Calculated properties

Formula, Case, Theory, "Binding energy of occupied level 7, counted from the highest, with levels of like energy grouped [eV]", "Binding energy of occupied level 8, counted from the highest, with levels of like energy grouped [eV]", "Binding energy of occupied level 9, counted from the highest, with levels of like energy grouped [eV]", "Binding energy of occupied level 10, counted from the highest, with levels of like energy grouped [eV]", "Binding energy of occupied level 11, counted from the highest, with levels of like energy grouped [eV]", "Binding energy of occupied level 12, counted from the highest, with levels of like energy grouped [eV]"
gaseous C6H5F, name: fluorobenzene, G0W0@ωB97X-D3(BJ)//ωB97X-D3(BJ), 15.1, 15.5, 16.2, 16.7, 17.0, 18.4